Crystal; Space group; System; Functional; Remark; ⁶³Cu isotropic hyperfine constant [MHz]
α-Al₂O₃; -; Cu(Al) center, charge -1, spin 1/2, about C1 symmetry, nucleus: Cu with 6 O at 1.92 to 2.16 Å, part of the defect and with the most spin; DD-PBE0 on HSE06 geometries; "transition-metal guests' couplings missed their lab check; much of the isotropic part may be the PAW potential's error; the orbital term is left out, and may be large"; -250
quartz (SiO₂); P3₂21, trigonal; Cuᵢ center, charge +2, spin 1/2, about C1 symmetry, nucleus: Cu with 4 O at 1.89 to 2.26 Å, part of the defect and with the most spin; DD-PBE0 on HSE06 geometries; "transition-metal guests' couplings missed their lab check; much of the isotropic part may be the PAW potential's error; the orbital term is left out, and may be large"; 78.8
rutile (TiO₂); -; Cu(Ti) center, charge +2, spin 5/2, about C1 symmetry, nucleus: Cu with 6 O at 1.95 to 1.97 Å, part of the defect and with the most spin; HSE06; "transition-metal guests' couplings missed their lab check; a lower, rearranged state exists; much of the isotropic part may be the PAW potential's error; the orbital term is left out, and may be large"; -143
B4 ZnO; -; Hᵢ–Cu(Zn) center, charge +1, spin 1/2, about Cs symmetry, nucleus: Cu with 3 O at 1.84 to 1.90 Å and 1 H at 1.99 Å, part of the defect and with the most spin; HSE06; "transition-metal guests' couplings missed their lab check; much of the isotropic part may be the PAW potential's error; the orbital term is left out, and may be large"; -215